Computed values

1. Al4Ti8CN3 in P-3m1: SCAN density of states within about 0.4 eV of the Fermi level 0.414 states/eV per atom
2. Y2IrPt3Al4 in P-4m2, In substituting for Al (site 1 of 3), 1 in 16: PBEsol density of states within about 0.4 eV of the Fermi level 0.536 states/eV per atom
3. In2Ca4O in I41/amd: HSE06 density of states within about 0.4 eV of the Fermi level 0.237 states/eV per atom
4. Ti3Pt in Pm-3n, Au substituting for Pt, 1 in 8: PBEsol density of states within about 0.4 eV of the Fermi level 1.184 states/eV per atom
5. Zn5MnZr6 in Immm: PBEsol density of states within about 0.4 eV of the Fermi level 0.565 states/eV per atom
6. Sc10In3Sb3 in P-62m, neutral In vacancy, 32-atom cell: HSE06 density of states within about 0.4 eV of the Fermi level 0.570 states/eV per atom
7. Al5CuHf in P4/mmm, neutral interstitial B atom, simulation box of 28 atoms: PBEsol density of states within about 0.4 eV of the Fermi level 0.403 states/eV per atom
8. Ta3WSeTe7 in Cm: rev-vdW-DF2 (remark: doubtful: the cell's symmetry or starting geometry may have kept it from a lower structure) density of states within about 0.4 eV of the Fermi level 0.603 states/eV per atom
9. BaCaCuBiO5 in P4mm: optB88-vdW (remark: doubtful) density of states within about 0.4 eV of the Fermi level 0.195 states/eV per atom
10. Mo5V3N8 in P-3m1: LDA density of states within about 0.4 eV of the Fermi level 0.485 states/eV per atom
11. Al2Pt3Mg3 in P63/mcm: LDA density of states within about 0.4 eV of the Fermi level 0.364 states/eV per atom
12. AlZr3C2 MAX phase in P63/mmc, Ru replacing Al, 1 in every 6 substituted: optB88-vdW density of states within about 0.4 eV of the Fermi level 0.369 states/eV per atom